DFT results

Tl2Al2SSe3 (#156) (uniaxial [1-100] strain of -2.4%, laterally clamped) was studied in r2SCAN+rVV10, where its computed direct band gap equals 1.117 eV.